Calculated properties

MnCo (space group No. 166), uniaxial strain ε = -1% along [11-20] by MACE-MPA-0 (machine-learned potential) => energy relative to the unstrained cell 0.906 meV/atom, uniaxial stress, positive in tension -2.767 GPa
ScInAl2N4 (space group No. 156), (10-10) in-plane biaxial strain of -3%, no out-of-plane cell relaxation by CHGNet 0.3.0 (machine-learned potential) => energy relative to the unstrained cell 26.03 meV/atom, mean in-plane stress, positive in tension -11.68 GPa
rock-salt ZrN, (110) in-plane biaxial strain of +4.5%, no out-of-plane cell relaxation by SevenNet-l3i5 (machine-learned potential) => energy relative to the unstrained cell 75.80 meV/atom, mean in-plane stress, positive in tension 19.78 GPa
Pb2HfNbO6 (space group P4/mmm), -1% uniaxial strain along [001] by PBE (remark: doubtful: it includes the strain energy of another functional's geometry) => energy relative to the unstrained cell 4.066 meV/atom
Ba2ZrTiO6 (space group No. 38), uniaxial strain ε = -0.5% along [100] by rigid-ion Morse (force field) (remark: doubtful) => energy relative to the unstrained cell 0.272 meV/atom, uniaxial stress, positive in tension -1.263 GPa
InFe3O6 (space group R3), +3% biaxial strain in the (0001) plane, other dimensions held by PBEsol (remark: doubtful) => energy relative to the unstrained cell 23.49 meV/atom
Ga2AlP3 (space group No. 119), (001) in-plane biaxial strain of -2.4%, no out-of-plane cell relaxation by r2SCAN => energy relative to the unstrained cell 16.48 meV/atom, mean in-plane stress, positive in tension -5.519 GPa
hexagonal close-packed Re, uniaxial strain ε = -1.6% along [1-100] by PET-OMat-S (machine-learned potential) => energy relative to the unstrained cell 4.566 meV/atom, uniaxial stress, positive in tension -6.248 GPa
WO3 (space group P-421m), -1.5% biaxial strain in the (001) plane by PBE => energy relative to the unstrained cell 4.605 meV/atom, mean in-plane stress, positive in tension -3.622 GPa
CuInSn2O6 (space group Pmm2), -2.4% uniaxial strain along [001] by MACE-MPA-0 (machine-learned potential) => energy relative to the unstrained cell 2.203 meV/atom, uniaxial stress, positive in tension -1.977 GPa
In2GaAlN4 (space group No. 156), (0001) in-plane biaxial strain of +1%, no out-of-plane cell relaxation by PET-MAD-S 1.6 (machine-learned potential) => energy relative to the unstrained cell 3.135 meV/atom, mean in-plane stress, positive in tension 3.729 GPa
η-AuSn4 (space group Ccce), +0.75% biaxial strain in the (010) plane by PET-MAD-S 1.6 (machine-learned potential) => energy relative to the unstrained cell 0.656 meV/atom, mean in-plane stress, positive in tension 0.549 GPa
ordered AlP0.5As0.5 (space group No. 160), +4.5% (0001) biaxial strain by r2SCAN => energy relative to the unstrained cell 46.79 meV/atom, mean in-plane stress, positive in tension 7.202 GPa
KCoO2 (space group No. 67), +2% (110) biaxial strain by PET-OMat-S (machine-learned potential) => energy relative to the unstrained cell 4.981 meV/atom, mean in-plane stress, positive in tension 2.536 GPa
alpha-MoO3 (space group No. 62), uniaxial strain ε = +2% along [100] by rev-vdW-DF2 => energy relative to the unstrained cell 0.038 meV/atom, uniaxial stress, positive in tension 0.452 GPa
Hf5Nb3N8 (space group No. 10), uniaxial ε_[100] = -1.5%, ε_⊥ = 0 by PET-OMAD-S (machine-learned potential) => energy relative to the unstrained cell 3.397 meV/atom, uniaxial stress, positive in tension -6.586 GPa